DFT results

| crystal | space group | case | functional | remark | result |
|---|---|---|---|---|---|
| Al-La compound Al2La | #227 | Al self-interstitial (Al_i), most favourable hollow-site position identified, excluding dumbbell configurations | DFT-r2SCAN | - | relaxation volume in a 96-site supercell 38.7 Å^3 |
| dissociative attachment process e + CHFBrI → I⁻ + CHFBr in the gas phase | - | - | ωB97M-V//ωB97X-D3(BJ) | not checked against measurements | thermochemical threshold Eth(0 K) -0.89 eV |
| gaseous SiClBrI | - | name: bromochloroiodosilyl radical | binary-encounter-Bethe (BEB) theory on Hartree-Fock orbitals with an ωB97M-V threshold | not checked against measurements | total electron impact ionisation cross-section at 10 eV 0.214 Å²; total electron impact ionisation cross-section at 12 eV 0.899 Å²; total electron impact ionisation cross-section at 15 eV 3.14 Å²; total electron impact ionisation cross-section at 20 eV 7.01 Å²; total electron impact ionisation cross-section at 30 eV 11.6 Å²; total electron impact ionisation cross-section at 50 eV 14.6 Å² |
| single W atom on unsupported 1H-phase TaS2 monolayer with one Ta atom removed | - | at its landing site | rev-vdW-DF2 | - | net atomic charge of W from Bader analysis 1.25 e; atomic moment of tungsten by Hirshfeld analysis 0.00 μ_B; total magnetic moment 0 μ_B; shortest W-S distance 2.45 angstrom; shortest W-Ta distance 3.23 angstrom |